With r²SCAN+rVV10//rev-vdW-DF2, we obtain for the reaction MoO2Br2* → MoO2Br* + Br* on Si-terminated Mo3Si(110) precovered with 7.4 Br per nm² (1.35 nm² cell) (remark: the same calculation in rev-vdW-DF2 missed its lab check on clean surfaces' barriers; only an estimate, as no saddle converged; it binds differently on the clean surface) a ΔΔE_TS (covered − clean, each vs. gas phase) of 3.99 eV.
With RPBE//rev-vdW-DF2, we obtain for scission of surface-bound RhH(PF₃)₄ into surface-bound RhH(PF₃)₃ and PF₃ on Rh(111) predosed with H to 7.6 atoms/nm² (slab cell with a surface area of 1.57 nm²) (remark: it binds differently on the clean surface; the clean surface's value is doubtful) a ΔΔE_TS (covered − clean, each vs. gas phase) of -0.25 eV.
With rev-vdW-DF2, we obtain for the reaction Ru(C2H5)Cp(CO)2* → Ru(C2H5)(CO)2* + (Cp)* on Ru(10-15) precovered with 8.9 CO per nm² (slab cell with a surface area of 1.69 nm²) (remark: this method missed its lab check on clean surfaces' barriers; the barrier may be far too high, as the path may not begin at the reactant's lowest pose; DFT didn't follow the whole path; it binds differently on the clean surface; the clean surface's value is doubtful) a ΔΔE_TS (covered − clean, each vs. gas phase) of 1.57 eV.
With rev-vdW-DF2, we obtain for MoO₂(acac)2* → MoO(acac)2* + O* on Mo(110) with 4.6 H/nm² preadsorbed (1.75 nm² cell, acac: acetylacetonate) (remark: this method missed its lab check on clean surfaces' barriers; it binds differently on the clean surface) a ΔΔE_TS (covered − clean, each vs. gas phase) of 0.10 eV.
Calculations on the reaction Ni(CH2CHCH2)(Cp)* → Ni(CH2CCH2)(Cp)* + H* on Ni-terminated δ-Ni2Si(100) (axes b < a < c) precovered with 1.9 CH2CHCH2 per nm² (slab cell with a surface area of 1.05 nm²) with optB88-vdW//rev-vdW-DF2 (remark: the same calculation in rev-vdW-DF2 missed its lab check on clean surfaces' barriers; the layer rearranges into a higher form than its reference, and a lower one may exist; close to its periodic image, so may depend on the cell's size; DFT didn't follow the whole path; it binds differently on the clean surface) yield a ΔΔE_TS (covered − clean, each vs. gas phase) of 0.76 eV.
With RPBE//rev-vdW-DF2, we obtain for the reaction CH3C(C)O* → CH3CC* + O* on Si-terminated MnP-type RhSi(011) (axes b < a < c) precovered with 15.2 Si per nm² (1.58 nm² cell) (remark: the barrier may be too high, as the path starts above the reactants' lowest state; the surface itself rearranges; the clean surface was searched harder than the layer) a ΔΔE_TS (covered − clean, each vs. gas phase) of -0.08 eV.
With RPBE//rev-vdW-DF2, we obtain for the reaction Ti(N(CH3)2)2Cl2* → Ti(N(CH3)2)Cl2* + N(CH3)2* on Si-terminated C54-TiSi2(111) precovered with 8.8 Si per nm² (1.36 nm² cell) (remark: DFT didn't follow the whole path; it binds differently on the clean surface) a ΔΔE_TS (covered − clean, each vs. gas phase) of 0.79 eV.
With RPBE//rev-vdW-DF2, we obtain for H₂(ads) → 2 H(ads) on Ir(111) with 5.8 preadsorbed N atoms per nm² (slab cell with a surface area of 1.03 nm²) (remark: the saddle is mainly another motion than the bond's breaking; the clean surface's value is doubtful) a ΔΔE_TS (covered − clean, each vs. gas phase) of -0.02 eV.
Calculations on the reaction Mo(N(CH3)2)4* → Mo(CH3NCH2)(N(CH3)2)3* + H* on Si-terminated tetragonal MoSi2(112) precovered with 4.8 H per nm² (slab cell with a surface area of 1.65 nm²) with optB88-vdW//rev-vdW-DF2 (remark: the same calculation in rev-vdW-DF2 missed its lab check on clean surfaces' barriers; the surface itself rearranges; the clean surface was searched harder than the layer; the clean surface's value is doubtful) yield a ΔΔE_TS (covered − clean, each vs. gas phase) of -0.19 eV.
Calculations on dissociation of adsorbed Si₃H₈ into SiH₃SiH₂SiH₂* and H* on the Ru/Si-terminated (110) surface of CsCl-type RuSi at an extra Si precoverage of 14.4 nm⁻² (slab cell with a surface area of 0.97 nm²) with r²SCAN+rVV10//rev-vdW-DF2 (remark: the same calculation in rev-vdW-DF2 missed its lab check on clean surfaces' barriers; the clean surface was searched harder than the layer; it binds differently on the clean surface) yield a ΔΔE_TS (covered − clean, each vs. gas phase) of 3.72 eV.
Calculations on the reaction Co(acac)2* → Co(CH3C(O)CHC(CH2)O)(acac)* + H* on Si-terminated CoSi2(111) precovered with 4.0 CH3 per nm² (1.49 nm² cell, acac: acetylacetonate) with optB88-vdW//rev-vdW-DF2 (remark: the same calculation in rev-vdW-DF2 missed its lab check on clean surfaces' barriers; the surface itself rearranges; it binds differently on the clean surface) yield a ΔΔE_TS (covered − clean, each vs. gas phase) of 0.55 eV.
Calculations on the reaction Al(CH3)3* → Al(CH3)2* + CH3* on Al-terminated RuAl(100) precovered with 2.5 Me-amd per nm² (1.61 nm² cell, Me-amd: N,N'-dimethylacetamidinate) with rev-vdW-DF2 (remark: this method missed its lab check on clean surfaces' barriers; the layer rearranges into a higher form than its reference, and a lower one may exist; the clean surface's cell may differ in width) yield a ΔΔE_TS (covered − clean, each vs. gas phase) of 0.49 eV.